Calculated properties

* Ca3Gd2Al9 in R3m: PBE+U magnetic moment per atom 0.00 μ_B/atom
* AgMnVO<sub>4</sub> in Pnma, orthorhombic: PBE+U magnetic moment per atom 0.00 μ_B/atom
* Sc<sub>2</sub>Fe<sub>12</sub>GaGe<sub>11</sub> in P-6m2, hexagonal: PBE magnetic moment per atom 0.00 μ_B/atom
* MnFe<sub>2</sub> in C2/m, monoclinic, -2.4% biaxial strain in the (010) plane, other dimensions held: PBEsol magnetic moment per atom 0.00 μ_B/atom
* MnFeAl2Sn2 in P-4m2, -3.6% biaxial strain in the (001) plane, other dimensions held: AM05 magnetic moment per atom 0.37 μ_B/atom
* CuMnAs<sub>2</sub>O<sub>7</sub> in C2, monoclinic: PBE+U magnetic moment per atom 0.00 μ_B/atom
* Tl<sub>2</sub>CoCrF<sub>7</sub> in Imma, orthorhombic: r2SCAN magnetic moment per atom 0.27 μ_B/atom
* Ba<sub>4</sub>MoWCr<sub>2</sub>O<sub>12</sub> in I4/mmm, tetragonal: LDA (remark: not the ground state) magnetic moment per atom 0.21 μ_B/atom
* PVO<sub>3</sub> in P4mm, tetragonal, at 5 GPa: PBEsol magnetic moment per atom 0.24 μ_B/atom
* GdSn3 in P4/mmm: WC magnetic moment per atom 0.00 μ_B/atom
* Eu<sub>3</sub>GaO in Pm-3m, cubic: r2SCAN+rVV10 magnetic moment per atom 4.23 μ_B/atom
* BaSr<sub>2</sub>Ru<sub>3</sub>O<sub>9</sub> in P4/mmm, tetragonal, +0.8% biaxial strain in the (100) plane: PBEsol magnetic moment per atom 0.30 μ_B/atom
* FePt<sub>2</sub>Ni in P4/mmm, tetragonal, +3% biaxial strain in the (110) plane: PBE magnetic moment per atom 1.19 μ_B/atom
* IrCo<sub>7</sub>Si<sub>4</sub> in Pmm2, orthorhombic: WC magnetic moment per atom 0.07 μ_B/atom
* Co<sub>2</sub>Ag<sub>3</sub>Cu in P2/m, monoclinic: PBE magnetic moment per atom 0.56 μ_B/atom
* CaCuV<sub>4</sub>O<sub>12</sub> in P-1, triclinic, -1.5% biaxial strain in the (001) plane: PBE magnetic moment per atom 0.06 μ_B/atom
* SnCoO<sub>2</sub> in Pmmm, orthorhombic: LDA (VWN) magnetic moment per atom 0.00 μ_B/atom
* Fe2CoNi in P4/mmm, -2.25% uniaxial strain along [100], other dimensions held: PBE magnetic moment per atom 1.71 μ_B/atom
* low-temperature 2H-BaMnO<sub>3</sub>: PBEsol magnetic moment per atom 0.60 μ_B/atom
* EuPd<sub>4</sub>Si<sub>4</sub> in I4/m, tetragonal: PBE+U magnetic moment per atom 0.79 μ_B/atom
* PdCrO<sub>2</sub> in C2/m, monoclinic, +3% uniaxial strain along [010]: LDA magnetic moment per atom 0.00 μ_B/atom
* CdMnTi<sub>2</sub>O<sub>6</sub> in R3, rhombohedral: r2SCAN magnetic moment per atom 0.50 μ_B/atom
* CuV<sub>2</sub>Se<sub>4</sub> in Fd-3m, cubic: LDA (remark: not the ground state) magnetic moment per atom 0.41 μ_B/atom
* LaMn<sub>5</sub>P<sub>3</sub> in Cmcm, orthorhombic: PBE magnetic moment per atom 0.00 μ_B/atom